| formula | system | method | remark | result |
|---|---|---|---|---|
| gaseous NMe3 | name: trimethylamine | B2GP-PLYP-D3(BJ)//ωB97X-D3(BJ) | - | IE_v 8.43 eV; adiabatic ionization potential 7.70 eV |
| single Ru adatom on the W(110) surface alloy with 25 at.% Pd in the outermost layer | - | r²SCAN+rVV10 | a lower site may have been missed; the added element's arrangement is assumed | shortest distance to an W atom at the transition state of the lowest-barrier hop 2.22 Å; perpendicular height at the transition state for the most favourable hop, referenced to the clean surface's highest atom 1.77 Å; q_Bader at the saddle point of the easiest hop -0.34 e; magnitude of the adatom's Hirshfeld magnetic moment (spin only) at the easiest hop's transition state 0.00 Bohr magnetons |
| gas-phase ion-pair formation e⁻ + CuCl(vtms) → Cu(vtms)⁺ (rearranged) + Cl⁻ + e⁻ | vtms: vinyltrimethylsilane | ωB97M-V//ωB97X-D3(BJ) | not checked against measurements | thermodynamic threshold (T = 0 K) 6.90 eV |
| [B(OH)3](aq) + C2H5NO2(aq) = [B(C2H4NO2)(OH)2](aq) + H2O | ligand, in any protonation state: glycinate | ωB97M-V/C-PCM//B3LYP-D4 with no outer waters | not checked against measurements, and ωB97M-V/SMD's mean absolute error on binding constants is 8.1 log units | logarithm of the equilibrium constant (log_10 K) at 25 °C 0.6 |
| the reaction Si2H6* → 2 SiH3* on Ni/Si-terminated NiSi(111) | - | optB88-vdW//rev-vdW-DF2 | not checked against measurements | ΔE_rxn (species adsorbed separately) -1.60 eV |
| boron ad-atom on a free-standing single sheet of hexagonal BN | - | rev-vdW-DF2 | - | equilibrium charge state at midgap 0.00 e |
| Ru(0001), with a quarter layer of O in hcp hollows (2×2) | surface Ru atom (bonded to 9 Ru, and to Cl of the adsorbate; 1.2 Å below the adsorbate-free surface's top heavy atom; one of 3 alike) beside reacted WOCl4 (split into Cl3OW (on O and Ru) and Cl (on Ru)), coverage 0.99 per nm² | PBEsol ΔSCF on r²SCAN+rVV10 geometries | its lab check passed, but had no case like this; other products may be lower | Ru 3d5/2 XPS peak position on a Fermi-referenced binding-energy scale calibrated with one measured line 279.71 eV; binding energy offset of the ruthenium 3d5/2 photoemission peak from the substrate's own peak -0.28 eV |
| 4H-SiC | point defect Cr_{Si}, 4H polytype, charge -1, spin 3/2, on the quasi-cubic site of Si, about Cs symmetry, nucleus: Si with 4 C at 1.85 to 1.91 Å, 3.12 Å from the atom with the most spin, mean of 2 alike | HSE06 hybrid DFT | the isotropic part lacks core polarization | ²⁹Si principal hyperfine coupling constant (smallest in magnitude) -9.11 MHz; ²⁹Si principal hyperfine coupling constant (intermediate in magnitude) -9.39 MHz; ²⁹Si principal hyperfine coupling constant of largest magnitude -11.4 MHz |
| Si solute atom at the Σ3 (112) symmetric tilt grain boundary about [1-10] in fcc Al | substituting for Al 2.1 Å from the boundary plane, one solute atom per 0.78 nm² | r2SCAN meta-GGA | this method missed its lab check | solute segregation energy, referenced to a substitutional site in bulk Al (negative values favour segregation) -0.17 eV |
| gas-phase dissociation Ta(NtBu)(NMe2)2⁺ → Ta(NtBu)(NMe2) + NMe2⁺ | - | ωB97M-V//ωB97X-D3(BJ) | not checked against measurements; a ground state's spin is unsure; the ion is taken intact, though it has a lower isomer | 0 K dissociation energy 6.81 eV |
| AlCl3* on Al-terminated Al3Ta(110) | - | r²SCAN+rVV10//rev-vdW-DF2 | the same calculation in rev-vdW-DF2 missed its lab check | chemisorption or physisorption energy (negative if bound) -2.44 eV; formation energy w.r.t. Al(s) + HCl(g) + H2(g) -5.56 eV |
| near-interfacial V_O in an amorphous Al2O3/InGaZn4O7 bilayer, both layers amorphous | 2.1 Å into the amorphous Al2O3 from interface 2, at a site bonded to 3 Al, Fermi level at the VBM of amorphous InGaZn4O7, against O2 molecules | r2SCAN meta-GGA | one site in one model; a nearby site is lower; a lower state of another sort isn't counted; a lower structure may be missing; not checked against measurements | formation energy, charge state +2 2.14 eV |
| anatase TiO2 with 2 Al for Ti and 2 interstitial Li in 8 formula units | lowest arrangement found, stress-free, space group P-4m2, the ideal anatase cell's axes a ≤ b, single domain at 0 K and fixed strain | DFT-LDA | the same calculation in r2SCAN+rVV10 missed its lab check | relative permittivity εr in the b direction from the D–E chord between ±1 MV/cm 59.3; electric-field-induced polarisation in the b direction under 1 MV/cm 5.16 μC cm⁻²; stored energy density U under an electric field of 1 MV/cm along b 2.49 J/cm³ |
| one F atom replacing one O atom in amorphous In-Ga-Zn oxide (In:Ga:Zn atomic ratio 1:2:1) | Fermi level at the conduction band minimum, against ½F2 and ½O2 | HSE06 hybrid DFT | a learned potential made the glass; not checked against measurements; some of its traps are shallow in r2SCAN, and may ionise in a larger cell | site-to-site variation (standard deviation) of ΔHf for the defect with charge -1 0.35 eV |
| silicon (100) surface in the 2×1 reconstruction with one chlorine atom at each end of every dimer | etch step (*Si)2(*SiCl)SiCl + CF2(g) → (*Si)2SiCl-CF2-*SiCl (CF2 inserting into the Si-Si dimer bond), 1.18 nm² cell | r²SCAN+rVV10 | - | length of the new Si-C bond in the product (shorter of two) 1.92 Å; length of the new Si-C bond in the product (longer of two) 1.92 Å |
| the gas-phase dissociative electron attachment e⁻ + Hf(NEtMe)2 → Hf(NEtMe) + NEtMe⁻ | - | ωB97M-V//ωB97X-D3(BJ) | not checked against measurements | thermodynamic threshold (T = 0 K) 3.21 eV |